First-principles data

An atomic N adsorbate on the (100)-oriented surface of TiN in Fm-3m, cubic (unreconstructed, with the step along [010], on the vicinal (501) surface with terraces 10.5 Å wide, one N per 8.4 Å of step) was studied in RPBE on rescaled PBEsol geometries (remark: the same calculation in r2SCAN+rVV10 missed its lab check; a single point with large forces left, so relaxing it would change the energy), where its E_terrace − E_step (total energies at the most stable site of each kind, positive if the step is preferred) equals 1.81 eV, its shift in step-edge energy per unit length for terrace-to-step transfer of nitrogen equals -212 meV/Å, its log10 enrichment factor of the preferred step site over the preferred terrace site from dilute-limit Boltzmann statistics at 25 °C equals 30.6, its log10 enrichment factor of the preferred step site over the preferred terrace site from dilute-limit Boltzmann statistics at 200 °C equals 19.3 and its log10 enrichment factor of the preferred step site over the preferred terrace site from dilute-limit Boltzmann statistics at 400 °C equals 13.6.
Within GGA-PBEsol, an atomic N adsorbate on the (110)-oriented surface of RuAl in Pm-3m, cubic (unreconstructed, with the step along [1-11], on the vicinal (5 4 -1) surface with terraces 10.9 Å wide, one N per 10.3 Å of step) (remark: the same calculation in r2SCAN+rVV10 missed its lab check) is found to have an E_terrace − E_step (total energies at the most stable site of each kind, positive if the step is preferred) of 0.25 eV, a shift in step-edge energy per unit length for terrace-to-step transfer of nitrogen of -24 meV/Å, a log10 enrichment factor of the preferred step site over the preferred terrace site from dilute-limit Boltzmann statistics at 25 °C of 4.3, a log10 enrichment factor of the preferred step site over the preferred terrace site from dilute-limit Boltzmann statistics at 200 °C of 2.7 and a log10 enrichment factor of the preferred step site over the preferred terrace site from dilute-limit Boltzmann statistics at 400 °C of 1.9.
The solute element W at the (0001)-oriented free surface of Ru in P63/mmc, hexagonal (unreconstructed, with the A step (close-packed, with a square microfacet), on the vicinal (01-19) surface with terraces 10.5 Å wide on average, between A and B steps in turn, one W per 8.1 Å of step) was studied in GGA-PBEsol (remark: the same calculation in r2SCAN+rVV10 missed its lab check), where its E_terrace − E_step (total energies at the most stable site of each kind, positive if the step is preferred) equals 0.24 eV, its shift in step-edge energy per unit length for terrace-to-step transfer of tungsten equals -30 meV/Å, its log10 enrichment factor of the preferred step site over the preferred terrace site from dilute-limit Boltzmann statistics at 25 °C equals 4.1, its log10 enrichment factor of the preferred step site over the preferred terrace site from dilute-limit Boltzmann statistics at 200 °C equals 2.6 and its log10 enrichment factor of the preferred step site over the preferred terrace site from dilute-limit Boltzmann statistics at 400 °C equals 1.8.
Within GGA-PBEsol, the solute element Al at the (111)-oriented free surface of Ir in Fm-3m, cubic (unreconstructed, with the B step (close-packed, with a triangular microfacet), on the vicinal (332) surface with terraces 12.5 Å wide, one Al per 8.1 Å of step) (remark: the same calculation in r2SCAN+rVV10 missed its lab check) is found to have an E_terrace − E_step (total energies at the most stable site of each kind, positive if the step is preferred) of 0.50 eV, a shift in step-edge energy per unit length for terrace-to-step transfer of aluminum of -62 meV/Å, a log10 enrichment factor of the preferred step site over the preferred terrace site from dilute-limit Boltzmann statistics at 25 °C of 8.5, a log10 enrichment factor of the preferred step site over the preferred terrace site from dilute-limit Boltzmann statistics at 200 °C of 5.4 and a log10 enrichment factor of the preferred step site over the preferred terrace site from dilute-limit Boltzmann statistics at 400 °C of 3.8.